Sr$_{4}$ZrTi$_{3}$O$_{12}$ (#123)
functional: DFT (r2SCAN)
formation energy: -3.45 eV/atom

Hf3Mn2Fe7 (R-3m)
functional: DFT (r2SCAN)
formation energy: -0.10 eV/atom

Ti4VFe (C2/m)
functional: DFT (r2SCAN)
formation energy: 0.00 eV/atom

CaLaAuZn (#216)
functional: DFT (r2SCAN)
formation energy: -0.59 eV/atom

Ba$_{2}$PtAuN (#123)
functional: r2SCAN+rVV10
formation energy: -0.78 eV/atom

YbHf$_{2}$H$_{7}$ (#107)
functional: DFT (r2SCAN)
formation energy: -0.59 eV/atom

La$_{5}$Sc$_{2}$Mg (#107)
functional: DFT (r2SCAN)
formation energy: 0.05 eV/atom

Rb2InSb2 (C2/m)
functional: r2SCAN+rVV10
formation energy: -0.49 eV/atom

HfNi6Sb (P4/mmm)
functional: DFT (r2SCAN)
formation energy: -0.29 eV/atom

Sc$_{4}$HfAg$_{3}$ (#123)
functional: DFT (r2SCAN)
formation energy: -0.17 eV/atom

UOCl2 (Pbam)
functional: r2SCAN+U
formation energy: -2.74 eV/atom
lab value: formation enthalpy -1066.9 kJ/mol (298 K)

CrNi$_{14}$Si (#123)
functional: DFT (r2SCAN)
formation energy: -0.08 eV/atom

SrSbO$_{2}$Te (#63)
functional: DFT (r2SCAN)
formation energy: -1.76 eV/atom

Zr3PdSb7 (Pnma)
functional: DFT (r2SCAN)
formation energy: -0.61 eV/atom

YAg$_{3}$In$_{2}$ (#12)
functional: DFT (r2SCAN)
formation energy: -0.28 eV/atom

MnSn$_{3}$S$_{6}$ (#11)
functional: DFT (r2SCAN)
formation energy: -0.56 eV/atom

Ag$_{5}$V$_{12}$O$_{32}$ (#8)
functional: r2SCAN+U
formation energy: -2.03 eV/atom

CuCrTiS4 (Pnma)
functional: DFT (r2SCAN)
formation energy: -1.09 eV/atom

HfCu$_{5}$Al$_{7}$ (#44)
functional: DFT (r2SCAN)
formation energy: -0.31 eV/atom

BaMgTiF7 (P21/c)
functional: r2SCAN+U
formation energy: -3.91 eV/atom

CsK$_{2}$Te$_{6}$ (#12)
functional: r2SCAN+rVV10
formation energy: -0.68 eV/atom

Ta$_{5}$Ru$_{4}$Rh (#123)
functional: DFT (r2SCAN)
formation energy: -0.37 eV/atom

Mg$_{8}$RuIn$_{2}$ (#71)
functional: DFT (r2SCAN)
formation energy: -0.07 eV/atom

NaScNp2O8 (Cmmm)
functional: DFT (r2SCAN)
formation energy: -3.07 eV/atom

SrCaIr$_{2}$ (#38)
functional: DFT (r2SCAN)
formation energy: -0.35 eV/atom

C$_{7}$H$_{12}$AgBrN$_{2}$O$_{7}$S (#2)
functional: r2SCAN+rVV10
formation energy: -0.59 eV/atom

C$_{9}$H$_{8}$N$_{4}$ (#4)
functional: r2SCAN+rVV10
formation energy: 0.05 eV/atom

TaMnPt$_{6}$ (#123)
functional: DFT (r2SCAN)
formation energy: -0.70 eV/atom

Ca$_{6}$Zn$_{5}$Si (#65)
functional: DFT (r2SCAN)
formation energy: -0.27 eV/atom

NiRh$_{5}$In$_{6}$ (#10)
functional: DFT (r2SCAN)
formation energy: -0.44 eV/atom

Cu$_{2}$Ge (#139)
functional: DFT (r2SCAN)
formation energy: 0.12 eV/atom

CuZn2Ta2O8 (C2/c)
functional: r2SCAN+U
formation energy: -2.36 eV/atom